HgZn5Te6 (space group Cm, No. 8) (biaxial ε∥ = -2%, (100) plane) was studied in DFT-LDA, where its hole mass (harmonic mean over directions) equals 0.158 m_e. A sheet of WMoS2Te2 (+2.4% biaxial strain in its plane) was studied in DFT (PBEsol) (remark: doubtful), where its hole mass (harmonic mean over directions) equals 0.497 m_e.